DFT results

Compound & Functional & Remark & Standard deviation over sites of the transition level (+2/0) [eV] & Standard deviation over sites of the transition level (+2/0, after any downhill hop at each charge) [eV] \\
\hline
V_O-2H complex in a-InGaZnO with In:Ga:Zn = 4:2:3 & HSE06 (relaxed in HSE06) & a learned potential made the glass; not checked against measurements; the RPA puts such levels lower in energy & 0.17 & 0.24 \\